compound  space group  system  method  result
monoclinic Zn3Te2Se  Cc, No. 9  -  r2SCAN+rVV10  density 5.62 g/cm³; energy above competing phases 13 meV/atom; cohesive energy 2.75 eV/atom
monazite-type praseodymium vanadate  -  -  r2SCAN+U  formation energy -3.14 eV/atom
orthorhombic LiY2AlB8(131) surface  Amm2, No. 38  -  r²SCAN  surface energy 2.01 J/m2
tetragonal Ba7O6  I4/mmm, No. 139  -  optB86b-vdW  volume 22.9 Å³/atom
tetragonal W2IrAl2(105) surface  I4/mmm, No. 139  -  r²SCAN  surface energy 2.25 J/m2
SrCaVMoO6  P21  -  r2SCAN+U  largest atomic moment 1.38 μB; magnetisation 0.00 T; lead of parallel spins over the best other order -37 meV per magnetic atom
cubic V3O4  I4_132, No. 214  -  r²SCAN  volume 10.3 Å³/atom
monoclinic Li5SbO5  C2/m, No. 12  -  r²SCAN  net magnetic moment 0.00 μB/atom
trigonal NaYMg2Cd4Te8  P-3m1, No. 164  -  r²SCAN  formation energy -0.92 eV/atom
PrPaNi2In  Cmmm  -  r²SCAN  Fermi velocity 3.22 10⁵ m/s
cubic CsSrBiO3  P2_13, No. 198  -  r²SCAN  density 5.46 g/cm³; energy above competing phases 109 meV/atom; cohesive energy 4.09 eV/atom
monoclinic silver metasilicate  P2_1/c, No. 14  -  r²SCAN  shear modulus 17 GPa; Young's modulus 47 GPa
monoclinic K2CdSnTeSeS2  Cc, No. 9  -  r2SCANh, of the electrons alone, at long wavelengths  birefringence 0.216; refractive index 2.113
Sc2SbS  Pnma  -  r²SCAN  net magnetic moment 0.00 μB/atom
orthorhombic AgZn3  Pnma, No. 62  -  r2SCAN, quasi-harmonic to first order  mean linear thermal expansion at 300 K by r2SCAN 23.7 10⁻⁶/K; mean Grüneisen parameter at 300 K by r2SCAN 2.52; thermal pressure coefficient at 300 K by r2SCAN 6.80 MPa/K
monoclinic Er2HfS5(131) surface  C2/m, No. 12  -  r2SCAN+rVV10  surface energy 0.64 J/m2
wurtzite-kesterite Ag2ZnSiS4(10-2) surface  -  -  r²SCAN  surface energy 0.45 J/m2
CaMgSn3O8  P63mc  -  HSE  volume 13.3 Å³/atom
Cu2HgGeSeS3  Cm  -  r²SCAN  volume 20.7 Å³/atom
Sr3NdO4  Pm-3m  -  r²SCAN  least plasma energy over polarisations 3.86 eV; ratio of the second-greatest to the greatest of the three principal plasma energies 1; share of sunlight that a flat surface absorbs 54 %; transmittance of daylight through a film 10 nm thick 94 %; plasmonic quality −ε1/ε2 at 633 nm 0.83; reflectance at 633 nm 41 %
monoclinic K2SeS4  C2/c, No. 15  -  r²SCAN  net magnetic moment 0.00 μB/atom
HgNbS2  Pmc21  -  r2SCAN+rVV10  net magnetic moment 0.00 μB/atom
orthorhombic Zn2BeO3  Imm2, No. 44  -  r2SCAN with independent particles and HSE06's gap  Abbe number 30.9; spread of the onset of absorption between polarisations 0.37 eV; electronic permittivity by independent particles 3.44; limiting solar efficiency of a film 500 nm thick 0.7 %; absorption coefficient at 589 nm 0.00 per μm
tetragonal Zn2HfSe4  I-4, No. 82  -  r2SCAN+rVV10  net magnetic moment 0.00 μB/atom
trigonal Ta2Nb2V7Ge  P-3m1, No. 164  -  r²SCAN  volume 15.0 Å³/atom
tetragonal NaMg7V2O9F  P4/mmm, No. 123  -  r²SCAN  largest atomic moment 2.12 μB; magnetisation 0.00 T; lead of parallel spins over the best other order -256 meV per magnetic atom
tetragonal In4As3Te(102) surface  I-42m, No. 121  -  r2SCAN+rVV10  surface energy 0.49 J/m2
orthorhombic Ra2SiO4  Pnma, No. 62  -  r²SCAN  formation energy -3.16 eV/atom
Na2SbBr5  P-1  (01-1) surface  r2SCAN+rVV10  surface energy 0.20 J/m2
tetragonal HfSe(001) surface  P4/nmm, No. 129  -  r2SCAN+D4  surface energy 0.27 J/m2
tetragonal LiSrO  P4/nmm, No. 129  -  r2SCAN, from the Fermi surface  mean plasma frequency 2.97 eV
ReMn2B  Cmcm  -  r²SCAN  net magnetic moment 0.00 μB/atom